Computed values

compound, symmetry, functional, ΔE_f [eV atom⁻¹], experiment
Cu3Au-type TaIr₃, -, r²SCAN, -0.8, -
LiCa₂Mg₁₂Ni₄AlO₂₀, "P1̄, #2", r2SCAN+U+rVV10, -2.7, -
LiAlTa2Nb2O12, Cmm2, r²SCAN, -3.0, -
HgCd₃In₈Se₁₆, "P4̄2m, #111", r2SCAN+rVV10, -0.7, -
strontium peroxide, "Pna2₁, #33", r²SCAN, -2.1, SrO2 (I4/mmm): formation enthalpy -2.22 eV/atom (298 K)
Y₂Co₃NiGe₄, "P4̄m2, #115", r²SCAN, -0.6, -
Zr₈N₉, "P3̄m1, #164", r²SCAN, -1.8, -
Dy2NiGe6, Cmce, r²SCAN, -0.6, -
CsNd₂CuSe₃S, "Cmcm, #63", HSE, -1.7, -
Zn₂Ni₃O₈, "C2/m, #12", r2SCAN+U, -1.0, -
ThCoGe, "P6₃/mmc, #194", r²SCAN, -0.6, -
Mg7Hg7ZnTcSe8S8, Pm, r2SCAN+rVV10, -0.8, -
ScCoRhGa, F-43m, r²SCAN, -0.7, -
ZrOSe, "R3̄m, #166", r2SCAN+rVV10, -2.6, -
CsBa2Pu2O6F, Cmcm, r2SCAN+rVV10, -3.2, -
AgS2, Pnnm, r2SCAN+rVV10, -0.1, -